Computed values

GeTiO4 [P312] (+0.5% biaxial strain in the (0001) plane) was studied in PBEsol, where its average electron effective mass equals 1.86 mₑ. GdZrCo12P7 [P-6] was studied in PBE+U, where its lattice constant a equals 8.970 Å and its lattice parameter c equals 3.572 Å.